Task: estimate the r2SCAN result for Ba2SiSSe3 (P2_1/m).
Answer: effective mass of electrons 0.88 m0

Task: estimate the LDA result for MnCo2B4 (Immm) (spins up-up-down-down).
Answer: largest local spin magnetic moment μ_spin 1.250 μB and energy difference ΔE with respect to the FM-initialised solution 4.513 meV per Mn atom

Q: What does LDA give for Ba3RuO6 (C2/m) (remark: doubtful: the smearing may have much effect on the result)?
A: The spin polarisation of the electronic states near the Fermi level is 73.82 % and the largest local spin magnetic moment μ_spin is 1.030 μB.

Q: What does HSEsol give for Ce2Ru2Al2C (C2/m) (-1.5% uniaxial strain along [100], other dimensions held)?
A: The calculated electronic band gap is 0.00 eV.

Task: estimate the PBEsol result for ordered Mg0.5Zn0.5Co2S4 (F-43m) (-3% biaxial strain in the (111) plane, other dimensions held).
Answer: ΔE vs. the undeformed cell 26.60 meV atom⁻¹ and mean in-plane stress (negative in compression) -9.337 GPa

Task: estimate the HSE06+D3(BJ) result for C10H10Cl4N2Pt (C2/m) (at 1.5 GPa).
Answer: calculated electronic band gap 2.10 eV

Task: estimate the r2SCAN result for C3Si7 (Cm) (+0.8% biaxial strain in the (001) plane).
Answer: lattice parameter a 11.52 angstrom, cell length b 3.326 angstrom, unit-cell edge length c 8.320 angstrom, theoretical density 2.810 g/cc, nearest-neighbor distance averaged over all atoms 1.998 angstrom and shortest bond length from C to its first coordination sphere 1.883 angstrom

Q: What does r2SCAN give for FeNi2Al4 (I4/mmm)?
A: The bulk modulus B_0 is 140 GPa.